When the band of the umbrella of SiH3 bonded to Ge (one mode per cell) at the reacting site after the step SiH4(g) → SiH3* + H* (at neighbouring atoms of two dimers in one row (bare Ge and bare Ge)) on clean Si(001)-2×1 (2.4 nm² cell) is calculated with rev-vdW-DF2 (remark: not checked against measurements; the product may have lower forms), the integrated IR absorption intensity per cell, polarised along the surface normal is 140 km/mol.
We ran PBEsol on the band of the symmetric Si-O stretch of O bonded to two Si (mixed with the symmetric Si-C stretch of CH3 bonded to Si; rock of CH3 bonded to Si; one mode per cell) at the reacting site after the step O-H* + SiMe2(NMe2)2 → O-SiMe2(NMe2)* + HNMe2 on alpha-cristobalite SiO2 (101) surface carrying 4.9 × 10¹⁴ single silanols/cm² (cell covering 1.6 square nanometres) (remark: not checked against measurements; the product may have lower forms; less sure, as it couples to atoms that were held; rough, from few k-points) and found that its IR intensity per cell summed over both in-plane directions is 56 km/mol.
We ran r²SCAN+rVV10 on the band of the bend of NH bonded to two Si (one mode per cell) at the reacting site before the step N-H* + SiH3(NiPr2) → N-SiH3* + HNiPr2 on NH2/NH-terminated β-Si3N4(0001) (6.0 NH2 nm⁻², 6.0 NH nm⁻²) (cell covering 1.5 square nanometres) (remark: not checked against measurements) and found that its integrated IR absorption intensity per cell, polarised along the surface normal is 11 km/mol.
We ran r²SCAN+rVV10 on the band of the skeletal bend at C bonded to two C and N (mixed with the Hf-N stretch of NH bonded to C and Hf; skeletal bend at Hf bonded to N and six O; the 4th highest in wavenumber of 4 such; one mode per cell) at the reacting site after the step OH* + aniline → NHPh* + H2O on hydroxylated (-111) surface of monoclinic HfO2 with 2.3 terminal OH/nm² and 2.3 bridging OH/nm² (cell covering 1.3 square nanometres) (remark: not checked against measurements; the product may have lower forms; less sure, as it couples to atoms that were held) and found that its integrated IR absorption intensity per cell, polarised along the surface normal is 7.9 km/mol.
We ran rev-vdW-DF2 on the band of the symmetric Zn-F stretch of F bonded to three Zn (mixed with the motion of the slab's own bonds; 6 modes per cell) on fluorinated wurtzite ZnO(0001), with 5.6 bridging F per nm² (cell covering 1.1 square nanometres) (remark: not checked against measurements; the slab has an unscreened polarization field; less sure, as it couples to atoms that were held) and found that its integrated IR absorption intensity per cell, polarised along the surface normal is 84 km/mol.
We ran PBEsol on the band of the bend of NH bonded to three Al (the 2nd highest in wavenumber of 3 such; one mode per cell) at the reacting site after the step N-H* + HfCl4 → N-HfCl3* + HCl on AlN(10-10), with one NH2 on each top Al and one H on each top N (0.9 nm² cell) (remark: not checked against measurements; the product may have lower forms; rough, from few k-points) and found that its IR intensity per cell summed over both in-plane directions is 370 km/mol.
We ran r²SCAN+rVV10 on the band of the in-plane vibration of H bonded to three Ru (the lower in wavenumber of 2 such; one mode per cell) at the reacting site before the step Me* + H* → CH4 (earlier: CH4 dissociates at a bond to H) on pristine Ru(0001) (cell covering 1.0 square nanometres) (remark: not checked against measurements) and found that its integrated IR absorption intensity per cell, polarised along the surface normal is 0.4 km/mol.
When the band of the umbrella of SiH3 bonded to Ge (2 modes per cell) at the reacting site after the step Si2H6(g) → SiH3* + SiH3* (at the two atoms of one dimer (bare Ge and bare Ge)) on H/Ge(001)-(2×1) (fully covered apart from the reacting sites) (cell covering 2.6 square nanometres) is calculated with PBEsol (remark: not checked against measurements; the product may have lower forms; rough, from few k-points), the IR intensity per cell summed over both in-plane directions is 340 km/mol.